- Hg<sub>2</sub>SiTe<sub>4</sub> (I-42m, tetragonal): HSE computed band gap 1.4 eV
- Y2MnCu4As3 (P-4m2, No. 115): HSE density of states within about 0.2 eV of the Fermi level 0.219 states/eV per atom, spin polarisation near the Fermi level -31.76 %, largest spin moment on one atom 4.270 μB
- W<sub>3</sub>VSe<sub>8</sub> (Pmm2, orthorhombic), -1.5% (010) biaxial strain, out-of-plane dimension fixed: GFN1-xTB (tight binding) density of states within about 0.4 eV of the Fermi level 0.423 states/eV per atom, energy relative to the unstrained cell 4.255 meV/atom, mean in-plane stress, positive in tension -2.611 GPa
- Pd<sub>3</sub>Pt<sub>2</sub>Co (R32, rhombohedral): OFR2 density of states within about 0.2 eV of the Fermi level 1.305 states/eV per atom, spin polarisation near the Fermi level -47.39 %, largest spin moment on one atom 2.155 μB